La2MnIrN4 (P21/m) by r2SCAN meta-GGA -> magnetization M 0.00 μB/atom